Simulation summary

When HF2⁻-induced splitting of the Sn–N bond in the oxidized tin nitride surface model Sn(OH)3-NHSn(OH)3 under aqueous conditions (3 additional explicit H₂O, etchant at 1 mol L⁻¹, path starting with binding of the new group at the metal center) is calculated with LC-ωPBE-D3(BJ)/SMD//B3LYP-D4 (remark: this method missed its lab check; the change with temperature is unreliable; the metal has fewer neighbors than in many solids, so may react far more easily than its film; the metal may hold too few waters; ωB97M-V's barriers on metals are below measured ones; forms with a further bridge, which can be much lower, were left out), the log10 of the Eyring rate per bond in s⁻¹ (80 °C, 1 mol/L of etchant) is 1.7.
When aqueous-phase oxidation by the HO2⁻ anion of the Si–H bond in SiGe modeled as a SiH(GeH3)(OH)–H cluster (microsolvated by 3 additional H2O, c(etchant) = 1 mol/L, oxidation in multiple steps) is calculated with LC-ωPBE-D3(BJ)/SMD//B3LYP-D4 (remark: this method missed its lab check; the change with temperature is unreliable), the log10 of the Eyring rate per bond in s⁻¹ (80 °C, 1 mol/L of etchant) is -0.2.
When the aqueous-phase hydrolysis of the Zr-O linkage by water in the Zr(OH)3-OZr(OH)3 cluster representing ZrO2 (microsolvated by 3 additional waters, hydrolysis in pure water) is calculated with r2SCAN-D4/SMD//B3LYP-D4 (remark: this method missed its lab check; the change with temperature is unreliable; the metal has fewer neighbors than in many solids, so may react far more easily than its film; the metal may hold too few waters; ωB97M-V's barriers on metals are below measured ones; forms with a further bridge, which can be much lower, were left out), the log10 of the Eyring rate per bond in s⁻¹ (80 °C, in pure water) is 5.7 and the log10 of the Eyring rate per bond in s⁻¹ (160 °C, in pure water) is 6.8.
We ran LC-ωPBE-D3(BJ)/SMD//B3LYP-D4 on the aqueous-phase hydrolysis of the In-O linkage by water in the InF2(H2O)-OIn(OH)2(H2O) cluster representing In2O3 (microsolvated by 3 additional waters, hydrolysis in pure water) (remark: this method missed its lab check; the change with temperature is unreliable; the metal has fewer neighbors than in many solids, so may react far more easily than its film; the metal may hold too few waters; ωB97M-V's barriers on metals are below measured ones; forms with a further bridge, which can be much lower, were left out) and found that its log10 of the Eyring rate per bond in s⁻¹ (80 °C, in pure water) is 6.5 and its log10 of the Eyring rate per bond in s⁻¹ (160 °C, in pure water) is 7.5.
We ran ωB97M-V/C-PCM//B3LYP-D4 on the aqueous cleavage of the Si-O bond of Si(CH3)2(OH)-OSiH3 (a cluster model of a low-k organosilicate) by H2PO4⁻ (3 further explicit waters, etchant at 1 mol/L, associative path) (remark: this method missed its lab check; the change with temperature is unreliable) and found that its log10 of the Eyring rate per bond in s⁻¹ (80 °C, 1 mol/L of etchant) is -4.7 and its log10 of the Eyring rate per bond in s⁻¹ (160 °C, 1 mol/L of etchant) is -3.3.
We ran PBE0-D3(BJ)/SMD//B3LYP-D4 on oxidation by aqueous peracetic acid (PAA) of the Ge–Ge bond in germanium modeled as a Ge(OH)2F–GeH3 cluster (microsolvated by 3 additional H2O, c(etchant) = 1 mol/L, oxidation in multiple steps) (remark: this method missed its lab check; the change with temperature is unreliable; ωB97M-V's barriers for Ge and SiGe are far above those from measured etch rates) and found that its log10 of the Eyring rate per bond in s⁻¹ (80 °C, 1 mol/L of etchant) is -2.8.
We ran ωB97M-V/C-PCM//B3LYP-D4 on the aqueous cleavage of the Sn-O bond of Sn(CH3)(OH)2-OSn(OH)2CH3 (a cluster model of a tin-oxo resist) by Cl⁻ (3 additional explicit H₂O, etchant at 1 mol L⁻¹, path starting with binding of the new group at the metal center) (remark: this method missed its lab check; the change with temperature is unreliable; the metal has fewer neighbors than in many solids, so may react far more easily than its film; the metal may hold too few waters; ωB97M-V's barriers on metals are below measured ones; forms with a further bridge, which can be much lower, were left out) and found that its log10 of the Eyring rate per bond in s⁻¹ (80 °C, 1 mol/L of etchant) is 8.3.
We ran LC-ωPBE-D3(BJ)/SMD//B3LYP-D4 on the aqueous cleavage of the Si-H bond of Si-H on the dimer of a nine-atom cage cut from Si(100) and capped with H (a cluster model of silicon) by HF with H3O⁺ (with 3 extra waters treated explicitly, 1 mol L⁻¹ preassembled etchant, direct pathway involving no adduct) (remark: this method missed its lab check; the change with temperature is unreliable) and found that its log10 of the Eyring rate per bond in s⁻¹ (80 °C, 1 mol/L of preassociated etchant) is -10.1.